Calculated properties

With r²SCAN+U, we obtain for beta-MgMoO$_{4}$ a shear modulus μ of 34 GPa and an E of 91 GPa.